LaLuO3(001) (Pnma) on a Ba2CaWO6(112) (I4/m) substrate was studied in r²SCAN+rVV10 with HSE06 band edges, where its hole barrier from LaLuO3 into Ba2CaWO6 equals 0.607 eV and its electron barrier from Ba2CaWO6 into LaLuO3 equals 2.92 eV.
Fm-3m KF(100) on P-4m2 AlInP2(001) [zincblende (100)] was studied in r²SCAN+rVV10 with HSE06 band edges, where its hole barrier from KF into AlInP2 equals -4.62 eV and its electron barrier from AlInP2 into KF equals 1.59 eV.
Nb2O5(111) (C2/c) on a Ta2O5(111) (C2/c) substrate, lattice match 2 was studied in r²SCAN+rVV10 with HSE06 band edges, where its hole barrier from Nb2O5 into Ta2O5 equals -0.169 eV and its electron barrier from Ta2O5 into Nb2O5 equals -0.749 eV.
Within r²SCAN+rVV10 with HSE06 band edges, MgO(100) (Fm-3m) on a SrHfO3(101) (Pnma) substrate, lattice match 2 is found to have a hole barrier from MgO into SrHfO3 of 0.169 eV and an electron barrier from SrHfO3 into MgO of 1.12 eV.
AlF3(0001) (R-3c) on a Nb2O5(100) (C2/c) substrate was studied in r²SCAN+rVV10 with HSE06 band edges, where its hole barrier from AlF3 into Nb2O5 equals -2.80 eV and its electron barrier from Nb2O5 into AlF3 equals 3.84 eV.
Within r²SCAN+rVV10 with HSE06 band edges, ScF3(100) (Pm-3m) on a Pb2ZrTiO6(110) (I4mm) [perovskite (100)] substrate is found to have a hole barrier from ScF3 into Pb2ZrTiO6 of -3.35 eV.
P42/mnm MgF2(100) on C2/m Ga2O3(100) was studied in r²SCAN+rVV10 with HSE06 band edges, where its hole barrier from MgF2 into Ga2O3 equals -2.49 eV and its electron barrier from Ga2O3 into MgF2 equals 2.98 eV.
Within r²SCAN+rVV10 with HSE06 band edges, Si(100) (Fd-3m) on a Si3N4(10-10) (P31c) substrate, lattice match 2 is found to have a hole barrier from Si into Si3N4 of 2.23 eV and an electron barrier from Si3N4 into Si of -2.79 eV. Measurements on the interface of Si with Si3N4 (amorphous) find a valence band offset of 1.5 eV (Si's edge is the higher, film, approximate value) and a conduction band offset of 2 eV (Si3N4's edge is the higher, film, approximate).
Within r²SCAN+rVV10 with HSE06 band edges, SrF2(110) (Fm-3m) on a NdOCl(001) (P4/nmm) substrate (remark: 4f levels left out) is found to have a hole barrier from SrF2 into NdOCl of -0.999 eV and an electron barrier from NdOCl into SrF2 of 2.13 eV.
Within r²SCAN+rVV10 with HSE06 band edges, Y3Al5O12(110) (Ia-3d) on a CdS(110) (F-43m) substrate is found to have a hole barrier from Y3Al5O12 into CdS of -1.62 eV and an electron barrier from CdS into Y3Al5O12 of 2.52 eV.
Within r²SCAN+rVV10 with HSE06 band edges, Fm-3m NaF(100) on R-3m AgScO2(01-12) is found to have a hole barrier from NaF into AgScO2 of -4.09 eV and an electron barrier from AgScO2 into NaF of 1.22 eV.
BaS(100) (Fm-3m) on a RbNdSe2(10-14) (R-3m) substrate was studied in r²SCAN+rVV10 with HSE06 band edges (remark: 4f levels left out), where its hole barrier from BaS into RbNdSe2 equals -0.800 eV and its electron barrier from RbNdSe2 into BaS equals -0.243 eV.